DFT results

Ti4WRu3 [P4/mmm] by HSEsol -> V/N 14.3 Å^3/atom